Within WC, 2H-Ag(112̄0) (7.3 Å thick layer) (remark: doubtful) is found to have a DOS within ~0.2 eV of EF of 0.253 states/eV per atom.